formula & case & theory & remark & closest Mo···H contact, Mo of the molecule to H of an inhibitor [Å] & z-position of the precursor Mo relative to the top heavy atom of the undisturbed layer [Å] & Q$_{Bader}$(adsorbate) [e] \\
\hline
clean Mo(110) & MoOCl4 adsorbed on a full inhibitor layer of butanethiol (bound by BuSH → C4H9S* + ½ H2; 5.9 per nm²), 1.54 nm² supercell & r2SCAN+rVV10 & it binds more strongly between the inhibitors; the adsorbed precursor is ionized, so this holds only at about one per cell & 2.73 & 2.9 & -0.80 \\
a-Al$_{2}$O$_{3}$ slab with 7.2 surface OH per nm² & Mo(C6H6)2 adsorbed on a full inhibitor layer of acetylacetone (enol) (bound by Hacac + OH* → C5H7O2* + H2O; 3.6 per nm²), less one molecule per cell,, 1.11 nm² supercell & r2SCAN+rVV10 & one patch of a glass that a learned potential made; the slab has a lower form & 3.25 & 2.0 & 0.01 \\